Computed values

Mg4Te3S (space group Pmm2), Na on Mg's site
functional: r2SCAN+rVV10, against HSE06's band edges
EA − EV: 0.71 eV
depth of the deepest CTL from the closest band edge: 0.71 eV

monoclinic Sr₂MgB₂O₆ (space group C2/m)
functional: DFT-HSE06
HSE06 Fermi surface complexity factor for electrons: 1
me* (HSE06, lightest direction): 0.37 m₀
effective mass m* of electrons along the axis of largest mass from the HSE06 hybrid functional: 0.82 m₀
minimum vertical separation between the two lowest conduction bands near the CBM (HSE06): 0.35 eV
assured electron complexity factor (HSE06): 1
assured HSE06 electron DOS effective mass: 0.58 m₀

orthorhombic InAgTeSe (space group I2₁2₁2₁)
functional: DFT-HSE06
calculated direct band gap: 0.94 eV
calculated band-gap energy (incl. SOC): 0.77 eV

hexagonal InNiY (space group P6̄2m), (112̄1) slab
functional: DFT-r2SCAN
r2SCAN-calculated oxygen adsorption energy ΔE_O: -2.213 eV

tetragonal Ir₄Fe₃ (space group I4/mmm)
functional: DFT-r2SCAN
E_form: -0.04 eV/atom

La8ReZn7C8 (space group Cm)
functional: DFT-r2SCAN
B0: 71 GPa

Cd3BeS4 (space group I-42m)
functional: DFT-r2SCAN
E_form: -0.89 eV/atom

trigonal Al₂NiS₄ (space group P3̄m1)
functional: DFT-HSE06
calculated band-gap energy: 2.34 eV

monoclinic ReSn₃Cd₄Ag₈Se₁₂S₄ (space group Cm)
functional: r2SCAN+rVV10
shear modulus: 12 GPa
Young modulus: 33 GPa

Ruddlesden–Popper Ti₂Sr₃O₇ (space group I4/mmm), Na_{Sr}
functional: r2SCAN, against HSE06's band edges
position of the defect's donor level below E_CBM: 2.75 eV
EA − EV: 0.68 eV
depth of the deepest CTL from the closest band edge: 0.68 eV

Sm3InS6 (space group Cmc21)
functional: the study of doping limits (r2SCAN, against HSE06's band edges)
E_CBM − E_pin for n-type doping: 0.355 eV
VBM-referenced Fermi energy at the hole-doping limit: 0.31 eV

cubic Al₂PdLi (space group Fm3̄m), (110) slab
functional: DFT-r2SCAN
work function: 3.70 eV

rhombohedral Co₂Sm₂Cl (space group R3̄m)
functional: DFT-r2SCAN
ρ_calc: 6.95 g/cm³
energy relative to competing phases: -36 meV/atom
density of states at the Fermi level: 0.62 per eV per atom

tetragonal Hf₃Se₂ (space group I4/mmm)
functional: DFT-r2SCAN
ρ_calc: 10.55 g/cm³
energy relative to competing phases: 25 meV/atom
E_coh: 5.95 eV/atom
density of states at the Fermi level: 0.29 per eV per atom

Cu3Ga (space group P63/mmc), (30-31) surface
functional: DFT-r2SCAN
E_surf: 1.39 J m⁻²

Hg4MnTe4Se (space group I-4)
functional: DFT-PBEsol
ρ_calc: 7.48 g/cm³
energy relative to competing phases: 80 meV/atom
density of states at the Fermi level: 0.01 per eV per atom